Computed values

Calculations on Pb3HfTi2O9 (P4/mmm) with DFT-r2SCAN yield a hole effective mass (harmonic mean over directions) of 0.446 m0. With GLLB-SC, we obtain for SbI3 (P63) a hole effective mass (harmonic mean over directions) of 2.964 m0. With DFT (LDA), we obtain for AlCl3 (C2/m) a hole effective mass (harmonic mean over directions) of 1.506 m0. Calculations on W4S7Te (Cm) with vdW-DF2 yield a hole effective mass (harmonic mean over directions) of 0.749 m0. With LDA (VWN), we obtain for ordered Sn0.5Ge0.5O (P4/nmm) a hole effective mass (harmonic mean over directions) of 1.096 m0. Calculations on InB3N4 (Imm2) with GFN1-xTB (tight binding) (remark: doubtful) yield a hole effective mass (harmonic mean over directions) of 1.468 m0. Calculations on half-Heusler VFeSb (using the NbFeSb cell parameters) with MS2 (remark: doubtful: the cells may be in different spin or electronic states, so their differences needn't come from the stated change) yield a hole effective mass (harmonic mean over directions) of 0.668 m0. Calculations on α-Si3N4 with DFT-PBEsol (remark: doubtful) yield a hole effective mass (harmonic mean over directions) of 1.364 m0. Calculations on Pb3ZrSn2O9 (Cmmm) with DFT-r2SCAN (remark: doubtful) yield a hole effective mass (harmonic mean over directions) of 0.619 m0. Calculations on Si2GeO6 (C2) with DFT (LDA) (remark: doubtful) yield a hole effective mass (harmonic mean over directions) of 3.225 m0. Calculations on MgAl2HfO6 (Pmma) (ordered Pmma structure with 67% unlike-atom pairs) with DFT-PBEsol yield a hole effective mass (harmonic mean over directions) of 1.186 m0. With GFN1-xTB (tight binding), we obtain for WMoSSe3 (P3m1) (-1% uniaxial strain along [11-20]) a hole effective mass (harmonic mean over directions) of 0.723 m0, a strain energy of 0.929 meV atom⁻¹ and a longitudinal stress in uniaxial tension (+) or compression (−) of -1.607 GPa.